DFT results

| Compound | Theory | Remark | Rhodium-carbon distance in the activated complex (bond being broken) [Å] | r(C···O) of the newly forming bond in the transition structure [Å] | Imaginary frequency of the transition state (magnitude, rigid slab) [cm-1] | q<sub>ads</sub>(TS), net Bader charge [e] | ΔE<sub>ZPE</sub>‡ for the forward reaction [eV] |
|---|---|---|---|---|---|---|---|
| reaction Rh(MeCp)* + O* → Rh* + cyclo[C(CH3)(O)CHCHCHCH]* on Rh(100) | rev-vdW-DF2 | the saddle is only one stage's, and another may be higher; DFT didn't follow the whole path | 2.10 | 2.02 | 293 | -0.50 | 0.05 |